DFT results

Cl8 Cs6 Ra1 (space group Fm3̄m, No. 225) / r2SCAN+rVV10 / conduction-band density-of-states effective mass: 0.45 m0 / conduction band effective density of states Nc at 300 K: 7.5e+18 per cm³ / gap to the next-higher conduction band: 0.49 eV / hole effective mass mh*: 2.7 m0 / hole DOS mass mdh: 14 m0 / effective density of states in the valence band at 300 K: 1.3e+21 per cm³
TiW2Ru5B2 (space group P4/mbm) / DFT (r2SCAN) / 3d orbital population per Ti atom (occupied states): 2.8 / occupied Ti 3d band center relative to the Fermi level: -3.20 eV / 5d orbital population per W atom (occupied states): 4.7 / occupied W 5d band center relative to the Fermi level: -3.46 eV / 4d orbital population per Ru atom (occupied states): 7.2 / occupied Ru 4d band center relative to the Fermi level: -3.76 eV
MgCdTeSe (space group I212121) / r2SCAN+rVV10 / closest Mg–Se contact distance: 2.58 Å / closest Cd–Se contact distance: 2.69 Å / closest Mg–Te contact distance: 2.76 Å
Au1 Pt1 Sr2 (space group P2₁/m, No. 11) / DFT (r2SCAN) / average Bader volume per Sr atom: 20.1 Å^3 / average Bader volume per Pt atom: 36.1 Å^3 / average Bader volume per Au atom: 34.8 Å^3
Cl18 Cs2 Pb1 Ta6 (space group R3̄, No. 148) / DFT (r2SCAN) / linear pressure coefficient of Eg: -21.4 meV/GPa / theoretical band gap volume deformation potential: 0.46 eV / theoretical volume deformation potential of the minimum direct band gap: 0.39 eV / incompressibility K: 21.5 GPa
La8 Rh3 Ru2 (space group C2/m, No. 12) / DFT (r2SCAN) / V/N: 30.1 A^3/atom
Ag1 Ru2 Ti3 (space group P4/mmm, No. 123) / DFT (r2SCAN) / 3d orbital population per Ti atom (occupied states): 2.8 / occupied Ti 3d band center relative to the Fermi level: -2.34 eV / 4d orbital population per Ru atom (occupied states): 7.4 / occupied Ru 4d band center relative to the Fermi level: -3.10 eV / 4d orbital population per Ag atom (occupied states): 9.7 / occupied Ag 4d band center relative to the Fermi level: -5.39 eV
Mn1 Sb3 Zr5 (space group P6̄2m, No. 189) / DFT (r2SCAN) / max. atomic-sphere spin moment ms: 3.39 μB / E(best non-AM order) − E(best AM order): -76 meV per magnetic atom